DFT results

We ran r²SCAN on an H atom (of a hydroxyl; nearest O at 0.978 and 2.08 Å; its O has Ga at 1.96 Å (which has 5 O), In at 2.17 Å (4 O)) at interstitial H (charge -1; as a hydroxyl; nearest metals Ga at 2.4 Å, In at 2.8 Å, Ga at 2.9 Å, Ga at 3.1 Å and Ga at 3.4 Å) in amorphous indium gallium oxide with an atomic In:Ga ratio of 1:2 (remark: such values missed their lab check, which had only other elements; a learned potential made the glass; metals trap two of the electrons, and in HSE06 such forms are almost never as stable as charge +1) and found that its ²H C_Q is 0.260 MHz and its quadrupolar asymmetry is 0.07.